We ran HSE06+D3 on B1 LiCl and found that its highest Γ-point phonon frequency including LO-TO splitting is 423 cm-1 and its zone-center LO phonon frequency is 423 cm-1. As measured, it has a zone-centre LO phonon of 398 cm⁻¹ (derived from TO frequency and measured dielectric constants, Lyddane-Sachs-Teller relation). We ran PBEsol, harmonic, on the crystal relaxed again in that on Cs2SO4 (Pnma) and found that its highest Γ-point phonon frequency including LO-TO splitting is 1128 cm-1. We ran LDA on delafossite CuInO2 (R-3m) and found that its highest Γ-point phonon frequency including LO-TO splitting is 727 cm-1. We ran optB88-vdW on delafossite CuFeO2 (remark: the same as without the splitting, since it is a metal in optB88-vdW) and found that its highest Γ-point phonon frequency including LO-TO splitting is 664 cm-1. When zircon-type YVO4 is calculated with PBE, the highest Γ-point phonon frequency including LO-TO splitting is 927 cm-1. When K2SO4 (Pnma) is calculated with BLYP, the highest Γ-point phonon frequency including LO-TO splitting is 1108 cm-1. We ran BLYP on zinc-blende AlP (F-43m) and found that its highest Γ-point phonon frequency including LO-TO splitting is 472 cm-1 and its zone-center LO phonon frequency is 472 cm-1. In the lab, it shows a zone-centre LO phonon of 15 THz, or 500 cm⁻¹ (cubic). When rocksalt MnO is calculated with r²SCAN+rVV10 (remark: with HSE06's ε∞), the highest Γ-point phonon frequency including LO-TO splitting is 555 cm-1 and the zone-center LO phonon frequency is 555 cm-1. Measurements on it find a zone-centre LO phonon of 552 cm⁻¹ (infrared reflectivity oscillator fit). We ran PBE0 on chalcopyrite CdSiP2 and found that its highest Γ-point phonon frequency including LO-TO splitting is 518 cm-1. When rocksalt EuTe (Fm-3m) is calculated with vdW-DF2 (remark: the same as without the splitting, since it is a metal in vdW-DF2), the highest Γ-point phonon frequency including LO-TO splitting is 96.1 cm-1. Measurements on EuTe (phase not stated) find a zone-centre LO phonon of 145 cm⁻¹ (1.8 K, resonant Raman scattering). When rock-salt MgS (Fm-3m) is calculated with revPBE+D3, the highest Γ-point phonon frequency including LO-TO splitting is 420 cm-1 and the zone-center LO phonon frequency is 420 cm-1. As measured, MgS (Fm-3m) has a zone-centre LO phonon of 430 cm⁻¹ (NaCl type). We ran PBE+D3 on α′-Ga2S3 (Cc) and found that its highest Γ-point phonon frequency including LO-TO splitting is 417 cm-1. When Ga2S3 (γ, F-43m) is measured, the zone-centre LO phonon is 360 cm⁻¹ (298 K, infrared reflectivity).